When the reaction Si-O + HF → Si-F + H-O of one molecule with one Si-O bond in amorphous La2Si2O7 (at one 1.66 Å bond picked as typical, with the attacked Si bonded to 4 O, and the leaving O to 2 Si at an angle of 118° to the bond) is calculated with PBE0-D3(BJ) on r²SCAN+rVV10 geometries (remark: barely checked against measurements; a learned potential made the glass; other bonds change too; probably about 0.2 eV too low, to judge by coupled cluster on molecules; the search is unsure in glasses with a metal; the highest of 2 saddles; the attacked bond doesn't fully break), the energy of the transition state with respect to the separated reactants (free molecule and glass) is 0.79 eV.

When the reaction Sn-O + H2 → Sn-H + H-O of one molecule with one Sn-O bond in ZnSnO₃ (amorphous) (scission of one typical 2 Å bond, first shell of attacked Sn: 5 O, of departing O: 2 Sn + 1 Zn, O-centered angles involving this bond 126° and 132°) is calculated with r²SCAN on r²SCAN+rVV10 geometries (remark: barely checked against measurements; a learned potential made the glass; probably about 0.2 eV too low, to judge by coupled cluster on molecules; the search is unsure in glasses with a metal; reducing the cations instead may be far more favourable; the attacked bond doesn't fully break), the energy of the transition state with respect to the separated reactants (free molecule and glass) is 1.63 eV and the activation energy relative to the molecule's lowest-energy state next to the bond is 1.13 eV.

When the reaction Si-O + HCl → Si-Cl + H-O of one molecule with one Si-O bond in SiO₂ (amorphous, low density) (for one 1.62 Å Si–O bond chosen for its low-energy transition state, attacked Si coordinated by 4 O, leaving O by 2 Si, Si–O–Si angle 129°) is calculated with r²SCAN+rVV10 (remark: barely checked against measurements; the glass is a bond-switching model; probably about 0.2 eV too low, to judge by coupled cluster on molecules; the attacked bond doesn't fully break), the energy of the transition state with respect to the separated reactants (free molecule and glass) is 0.61 eV and the activation energy relative to the molecule's lowest-energy state next to the bond is 0.95 eV.

When the reaction Si-O + HBr → Si-Br + H-O of one molecule with one Si-O bond in Si₂₈B₆P₄O₇₅ model of BPSG with three B and two P for every 14 Si (representative scissile bond of 1.62 Å, attacked Si center 4-fold coordinated by O, departing O 2-fold by Si with a bond angle of 142°) is calculated with PBE0-D3(BJ) on r²SCAN+rVV10 geometries (remark: barely checked against measurements; the glass is a bond-switching model; probably about 0.2 eV too low, to judge by coupled cluster on molecules; the attacked bond doesn't fully break), the energy of the transition state with respect to the separated reactants (free molecule and glass) is 1.67 eV and the activation energy relative to the molecule's lowest-energy state next to the bond is 2.20 eV.

We ran rev-vdW-DF2 on r²SCAN+rVV10 geometries on the reaction Ge-Se + H2 → Ge-H + H-Se of one molecule with one Ge-Se bond in GeSe (amorphous) (min. found across such bonds) (remark: barely checked against measurements; a learned potential made the glass; probably about 0.2 eV too low, to judge by coupled cluster on molecules; a higher saddle may lie on the way) and found that its energy of the transition state with respect to the separated reactants (free molecule and glass) is 0.91 eV.

When the reaction Si-C + HBr → Si-Br + H-C of one molecule with one Si-C bond in SiCO glass without hydrogen (carbon content 9 at.%, represented by Si₄₂C₁₀O₆₄) (one representative site: d(Si–C) = 1.89 Å, attacked Si neighbors 2 O + 2 C, leaving C neighbors 4 Si, ∠Si–C–Si = 82°, 112°, 120° from this bond) is calculated with r²SCAN on r²SCAN+rVV10 geometries (remark: barely checked against measurements; the glass is a bond-switching model; probably about 0.2 eV too low, to judge by coupled cluster on molecules), the energy of the transition state with respect to the separated reactants (free molecule and glass) is 3.26 eV and the activation energy relative to the molecule's lowest-energy state next to the bond is 3.42 eV.

When the reaction Ge-S + NH3 → Ge-NH2 + H-S of one molecule with one Ge-S bond in GeS₂ (amorphous) (representative scissile bond of 2.21 Å, attacked Ge center 4-fold coordinated by S, departing S 2-fold by Ge with a bond angle of 99°) is calculated with rev-vdW-DF2 on r²SCAN+rVV10 geometries (remark: barely checked against measurements; a learned potential made the glass; probably about 0.2 eV too low, to judge by coupled cluster on molecules), the energy of the transition state with respect to the separated reactants (free molecule and glass) is 0.98 eV and the activation energy relative to the molecule's lowest-energy state next to the bond is 1.61 eV.

When the reaction Si-O + NH3 → Si-NH2 + H-O of one molecule with one Si-O bond in Hf₂Si₂O₅N₂ (amorphous) (at one representative 1.6 Å bond, attacked Si coordinated to 2 O and 2 N, leaving O coordinated to 1 Si and 2 Hf at 94° and 154° to that bond) is calculated with PBE0-D3(BJ) on r²SCAN+rVV10 geometries (remark: barely checked against measurements; a learned potential made the glass; other bonds change too; probably about 0.2 eV too low, to judge by coupled cluster on molecules; the search is unsure in glasses with a metal; the highest of 3 saddles; a higher saddle may lie on the way), the energy of the transition state with respect to the separated reactants (free molecule and glass) is 2.26 eV.